interstitial C at the asymmetric 22° grain boundary (10 -9 -1 7)/(5 -11 6 7) in hcp Ru (site ranked 3 of 101 from the most stable by a learned potential, 0.84 solute atoms per nm²) was studied in GGA-PBEsol (remark: not checked against measurements), where its impurity segregation energy from the most stable site in the ruthenium bulk (negative if the impurity is bound) equals -1.78 eV.